Q: What does r2SCAN+rVV10 give for the tetragonal InBi₂Te (001) surface (P4/mmm)?
A: The surface energy is 0.44 J/m2.